Calculated properties

Compound & Symmetry & System & Theory & Remark & Result \\
\hline
unmodified RuO$_2$ (110) surface & - & ordered monolayer of the thiol C8H18S (R-SH → RS* + H*, R = octyl, H* on a surface anion), 3.4 molecules per nm², 2 per cell & rev-vdW-DF2 & r2SCAN+rVV10's magnetism here may be an artefact; without spin, though the layer may be magnetic & number of gauche defects in the tails 0 per cell; mean number of adsorbate–substrate bonds 1 per molecule; avg. bond length, adsorbate S to substrate Ru 2.32 Å \\
zirconium monocarbide (ZrC) & Fm$\bar{3}$m, No. 225 & vacancy-assisted Ir migration, on Zr's site, paired with a vacancy of Zr, rich limits set by the pure elements or spontaneous vacancies, ignoring other compounds & RPBE on r²SCAN geometries & the same calculation in r2SCAN missed its lab check; a lower path may be missing; diffusion in real samples may be far faster & Q with thermal equilibrium vacancies (Zr-rich limit) 9.37 eV; Q with thermal equilibrium vacancies (C-rich limit) 8.49 eV \\
amorphous SiBCN with 8% H (modelled as Si28B24N54C8H10) & - & reaction B-C + HBr → B-Br + H-C of one molecule with one B-C bond, at one 1.57 Å bond picked as typical, with the attacked B bonded to 2 N and 1 C, and the leaving C to 2 B and 2 Si at angles of 108°, 113° and 114° to the bond & r²SCAN on r²SCAN+rVV10 geometries & not checked against measurements; the glass is a bond-switching model; this glass's gap and easiest reactions may be those of defects & insertion energy of the intact molecule from the gas phase to a site beside the bond in the empty glass 2.62 eV \\
Sc(MeCp)3 adsorbed on Al/Sc-terminated Al3Sc(111) precovered with 6.9 CH3 per nm² & - & 2.03 nm² cell & rev-vdW-DF2 & this method missed its lab check on clean surfaces & E$_{ad}$ (negative = bound) -0.58 eV \\
alpha-PdCl$_2$(110) & - & reaction Pd(CF3COO)2* → Pd vacancy + Pd(CF3COO)2(g) at a top Pd atom (originally bonded to 4 Cl), 1.55 nm² cell & rev-vdW-DF2//r²SCAN+rVV10 & not checked against measurements & ΔE$_{des}$ of the etch product 3.11 eV \\
H$_2$O* + Cl* → HCl* + OH* on Ir(111) (7.8 Cl/nm² precoverage) & - & 1.03 nm² cell & optB88-vdW//rev-vdW-DF2 & the same calculation in rev-vdW-DF2 missed its lab check on clean surfaces' barriers; the layer rearranges into a higher form than its reference, and a lower one may exist; the barrier may be too high, as the path starts above the reactants' lowest state; the search may have missed a lower arrangement of the layer & activation barrier with respect to the separately adsorbed reactants 1.28 eV; reverse activation barrier from the separately adsorbed products 0.13 eV \\
unmodified NiAl (110) surface & - & ordered monolayer of the thiol C18H38S (R-SH → RS* + ½ H2, R = octadecyl) & BEEF-vdW on rev-vdW-DF2 geometries & not checked against measurements; a small difference, which magnifies errors & energy change per molecule added on taking the packing density from 3.46 to 4.33 per nm² (negative if energy is released) -2.4 eV \\
Ru$_2$Al$_3$ & I4/mmm, No. 139 & freestanding (001) thin film (t = 0.71 nm), 5 atomic layers, both faces Al-terminated and cut 1.26 Å above the next Ru layer & r2SCAN meta-GGA & this method missed its lab check on elements' work functions & WF 3.37 eV \\
diamond-cubic germanium & Fd$\bar{3}$m, No. 227 & (V$_\text{Ge}$–Si$_\text{Ge}$) defect complex, net spin 0 μB at charge 0 and 1 μB at charge -1, in a metastable form at charge -1 & HISS & the spin is unsure; the pair isn't bound at some charges & mass-weighted atomic displacement between the relaxed 0 and -1 charge states 4.34 amu^½ Å; maximum atomic displacement between charge states 0 and -1 0.29 Å \\
monoclinic HfO2 & P21/c & Ba on Hf's site next to Zr on Hf's site, charge -1, spin 1/2, about C1 symmetry, nucleus: Hf with 7 O at 2.04 to 2.21 Å, 2.16 Å from the atom with the most spin & r²SCAN on HSE06 geometries & this charge is never the stable one & N↑ − N↓ in the atom's Voronoi cell -0.006 electrons \\
In-Zn-O in the amorphous phase (In:Zn at. ratio 1:3) & - & Zn atom (bonded to 4 O at 1.93 to 2.06 Å), defect-free, quenched sample 5 & r²SCAN with semicore states & such values missed their lab check; a learned potential made the glass & nuclear quadrupole coupling constant C_Q of ⁶⁷Zn 30.2 MHz \\
reaction Al(N(CH3)2)F2* → Al(N(CH3)2)F* + F* on Al-terminated D023-ZrAl3(110) & - & - & RPBE//rev-vdW-DF2 & - & forward barrier E$_a$,fwd, referenced to the adsorbed reactant 0.41 eV; transition-state energy relative to the gas-phase reactant -1.27 eV \\
non-crystalline In–Ga–Zn oxide with [In]:[Ga]:[Zn] = 2:1:2 & - & O atom (bonded to 3 In; 2.66 Å from the defect) at an O vacancy holding two H (charge 0; as two H on metals; the missing O was bonded to 1 In, 1 Ga and 1 Zn; nearest metals Ga at 1.7 Å, Zn at 2.1 Å, In at 2.2 Å, Zn at 3.4 Å and Ga at 3.5 Å) & r2SCAN meta-GGA & not checked against measurements; a learned potential made the glass; with the core hole its sign may differ & initial-state chemical shift of the O 1s binding energy from its mean in the defect-free film -0.57 eV; initial-state O 1s core-level binding energy shift relative to the same atom in the defect-free structure -0.24 eV \\
free-standing rutile (P42/mnm) SnO$_2$(001) slab with 10 cation layers & - & with 1 HF taken up on each face per 23 Å² cell & r²SCAN+rVV10 & not checked against measurements; sensitive to the arrangement of H; the k-mesh can miss a band edge & E$_{EA}$ from the bulk CB edge on the high-vacuum-level side of the film 6.73 eV; bulk-referenced electron affinity (lower-vacuum-level side) 6.67 eV \\
reaction Cu(acac)2(g) + Zn(C2H5)2(g) → Cu(s) + Zn(g) + Hacac(g) + CH3C(CH2)OH(g) + CH2CO(g) + 2 C2H4(g) & - & Hacac: acetylacetone (enol), acac: acetylacetonate & rev-vdW-DF2 & this method missed its lab check, putting depositions too far uphill & reaction energy without zero-point or thermal corrections 2.71 eV; Gibbs reaction energy at 200 °C, all gases at 1 bar each -0.33 eV; Gibbs reaction energy at 300 °C, all gases at 1 bar each -0.91 eV; Gibbs reaction energy at 400 °C, all gases at 1 bar each -1.48 eV \\
h-BN & P63/mmc & Mg on B's site next to N on B's site, at the measured lattice, charge 0, spin 1/2, about C1 symmetry, nucleus: N with 1 N at 1.31 Å, 1 B at 1.44 Å and 1 Mg at 1.94 Å, 1.31 Å from the atom with the most spin & HSE06 hybrid DFT & the sign means little, as η is near 1 & C$_Q$(¹⁴N) 5.14 MHz; quadrupolar asymmetry parameter η$_Q$ 0.90 \\